Task: estimate the rVV10 result for a sheet of WMoTe4 (space group Cm) (2 layers).
Answer: cleavage energy Ecl 0.46 J m⁻²

Q: What does r²SCAN give for an ultrathin sheet of Ge2SSe (space group #26) (1L nanosheet) (remark: doubtful: it includes the strain energy of another functional's geometry)?
A: The cleavage energy Ecl is 0.24 J m⁻².

Task: estimate the rev-vdW-DF2 result for a sheet of C (space group R-3m) (1 layer).
Answer: cleavage energy Ecl 0.34 J m⁻²

Task: estimate the MACE-MPA-0+D3(BJ) (machine-learned potential) result for an ultrathin sheet of Cl3Ga4N3 (space group #8) (number of layers: 2).
Answer: cleavage energy Ecl 0.33 J m⁻²

Q: What does LDA give for an ultrathin sheet of Bi2MnTe4 (space group #166) (number of layers: 2)?
A: The cleavage energy Ecl is 0.33 J m⁻².

Q: What does PET-OMAD-S+D3(BJ) (machine-learned potential) give for an ultrathin sheet of GaIn2SSe2 (space group #8) (1L nanosheet)?
A: The cleavage energy Ecl is 0.46 J m⁻².

Task: estimate the PBE+D3(BJ) result for an ultrathin sheet of tetradymite-type Bi2Se2Te (number of layers: 2).
Answer: cleavage energy Ecl 0.42 J m⁻²

Q: What does LDA give for an ultrathin sheet of HfTe5 (space group #63) (1L nanosheet) (remark: doubtful)?
A: The cleavage energy Ecl is 0.21 J m⁻².

Task: estimate the LDA result for an ultrathin sheet of AgNO2 (space group #44) (number of layers: 3).
Answer: cleavage energy Ecl 0.76 J m⁻²

Q: What does PET-OMAD-S+D3(BJ) (machine-learned potential) give for an ultrathin sheet of MoS2Se2W (space group #8) (1L nanosheet)?
A: The cleavage energy Ecl is 0.88 J m⁻².

Task: estimate the r²SCAN+D3(BJ) result for a sheet of WMoVS6 (space group Cm) (2 layers).
Answer: cleavage energy Ecl 0.52 J m⁻²

Task: estimate the r²SCAN+D3(BJ) result for an ultrathin sheet of SSe2Sn2Te (space group #6) (1L nanosheet).
Answer: cleavage energy Ecl 0.28 J m⁻²